Computed values

r2SCAN gives the (110) surface of AcWN3 in P4mm an E_surf of 1.50 J/m². r²SCAN+rVV10 predicts that Al8Cr3Te16(0001) surface in P-3m1, No. 164 has an E_surf of 0.12 J/m².